At the LDA level, Ta₃W₄Cr [P4/mmm] shows a density of states within about 0.2 eV of the Fermi level of 0.484 states/eV per atom.

According to r2SCAN+rVV10, TaNiGa (10-10) [P-62m] (film thickness 16.3 Å) has a density of states within about 0.2 eV of the Fermi level of 0.646 states/eV per atom.

At the PBEsol level, Sc₃RuPt₂ [P-3m1] shows a density of states within about 0.2 eV of the Fermi level of 0.607 states/eV per atom.

According to HSE06, Fe₂Pd₈Sb (100) [C2/m] (film thickness 13.3 Å) has a density of states within about 0.2 eV of the Fermi level of 0.311 states/eV per atom, a spin polarisation near the Fermi level of -20.24 % and a largest spin moment on one atom of 3.788 μB.

According to LDA, IrPt₈ (001) [I4/mmm] (film thickness 5.8 Å) has a density of states within about 0.2 eV of the Fermi level of 1.800 states/eV per atom.

At the HSE06 level, Ti4Nb3 [I4/mmm] shows a density of states within about 0.2 eV of the Fermi level of 1.399 states/eV per atom.

According to v2-sregTM, Sr₂MgZn [R3m] has a density of states within about 0.2 eV of the Fermi level of 1.046 states/eV per atom and a mean Fermi velocity of 4.037 10⁵ m/s.

At the PBEsol level, CrB-type LaGa (100) (film thickness 6.7 Å) shows a density of states within about 0.2 eV of the Fermi level of 1.264 states/eV per atom.

At the PBEsol level, La₅Se₄S [I4/mmm] shows a density of states within about 0.2 eV of the Fermi level of 0.580 states/eV per atom, a shear modulus (Hill average) of 36.76 GPa, a Young's modulus (Hill average) of 95.53 GPa, an elastic constant C11 of 126.6 GPa, an elastic constant C12 of 91.04 GPa and an elastic constant C13 of 19.68 GPa.

According to r²SCAN, YZrZn₂ (110) [P4/mmm] (film thickness 4.8 Å) has a density of states within about 0.2 eV of the Fermi level of 1.261 states/eV per atom.

According to r2SCAN+SOC, Ba₂Sr₃Pd (100) [Immm] (film thickness 8.8 Å) has a density of states within about 0.2 eV of the Fermi level of 0.955 states/eV per atom.

At the HSE06 level, La3Rh2In3 [P-62m] shows a density of states within about 0.2 eV of the Fermi level of 0.562 states/eV per atom.

According to v2-sregTM, a (0001) film of Au3Sb2 (about 8 Å thick) has a density of states within about 0.2 eV of the Fermi level of 0.461 states/eV per atom.

At the r²SCAN level, MnFe8 [I4/mmm] shows a density of states within about 0.2 eV of the Fermi level of 0.490 states/eV per atom, a spin polarisation near the Fermi level of 5.65 % and a largest spin moment on one atom of 2.530 μB.

According to PBEsol, BaAg₂Bi₂ (100) [P4/nmm] (film thickness 7.4 Å) has a density of states within about 0.2 eV of the Fermi level of 0.497 states/eV per atom.

According to MVS, TiNiZnIn [F-43m] has a density of states within about 0.2 eV of the Fermi level of 0.528 states/eV per atom and a mean Fermi velocity of 3.870 10⁵ m/s.

According to HSE06, BaIrIn₂ (11-20) [R3m] (film thickness 7.0 Å) has a density of states within about 0.2 eV of the Fermi level of 0.324 states/eV per atom.

At the r²SCAN level, a (110) film of Sr2MgAu (about 8 Å thick (on the ordered crystal's own axes), with Ag for the outermost Au) (remark: doubtful) shows a density of states within about 0.2 eV of the Fermi level of 0.888 states/eV per atom.

At the PBEsol level, the (100) surface of Bi3Sb2Te2 [C2/m] (14.4 Å film) shows a density of states within about 0.2 eV of the Fermi level of 0.345 states/eV per atom.

According to PBEsol, Fe₅AlSi₄ (101) [P4/mmm] (film thickness 10.8 Å) has a density of states within about 0.2 eV of the Fermi level of 0.491 states/eV per atom, a spin polarisation near the Fermi level of -7.52 % and a largest spin moment on one atom of 2.207 μB.

According to r²SCAN, IrCo₂Cu₂Al₅ (010) [C2/m] (film thickness 8.0 Å) has a density of states within about 0.2 eV of the Fermi level of 0.558 states/eV per atom.

At the HSE06 level, Ca₂Pd₂Au₃ (001) [C2/m] (film thickness 19.2 Å) shows a density of states within about 0.2 eV of the Fermi level of 0.259 states/eV per atom.

At the PBEsol level, Pd₃Au₈ (001) [C2/m] (film thickness 9.9 Å) shows a density of states within about 0.2 eV of the Fermi level of 0.351 states/eV per atom.

At the HSE06 level, the (100) surface of NbAu [Cmme] (3.6 Å film) shows a density of states within about 0.2 eV of the Fermi level of 0.540 states/eV per atom.

According to HSE06, the (11-20) surface of Sc4Au2CuGa [R-3m] (9.4 Å film) has a density of states within about 0.2 eV of the Fermi level of 0.438 states/eV per atom.

At the HSE06 level, the (010) surface of PuNiC2 [Amm2] (6.8 Å film) shows a density of states within about 0.2 eV of the Fermi level of 0.199 states/eV per atom, a spin polarisation near the Fermi level of 10.88 % and a largest spin moment on one atom of 4.634 μB.

According to r2SCAN+rVV10, Ni₃Si (100) [I4/mmm] (film thickness 7.0 Å) has a density of states within about 0.2 eV of the Fermi level of 1.028 states/eV per atom.

According to rMS-RPBEl, Ti3Mo2Zn [P4/mmm] (remark: doubtful: the average over energy may be far from the value at the Fermi level itself, and can even change the other way) has a density of states within about 0.2 eV of the Fermi level of 1.157 states/eV per atom.

According to PBEsol, V₂MoCr (110) [Fm-3m] (film thickness 12.6 Å) has a density of states within about 0.2 eV of the Fermi level of 1.007 states/eV per atom.

At the r²SCAN level, CaAg₄ZnGa₂ [R-3m] shows a density of states within about 0.2 eV of the Fermi level of 0.315 states/eV per atom.

At the LDA level, LaPd₂GeSb (110) [P4/nmm] (film thickness 8.9 Å) shows a density of states within about 0.2 eV of the Fermi level of 0.621 states/eV per atom.

At the LDA level, hexagonal Cr₂N (10-10) (film thickness 12.3 Å) shows a density of states within about 0.2 eV of the Fermi level of 0.956 states/eV per atom.